According to r2SCAN meta-GGA, Ca2Zn3Al intermetallic in Cm has an elastic constant (C11) of 82.9 GPa, an elastic constant (C12) of 25.1 GPa, an elastic constant (C13) of 34.0 GPa, an elastic constant (C22) of 122 GPa, an elastic constant (C23) of 26.1 GPa and an elastic constant (C33) of 89.3 GPa.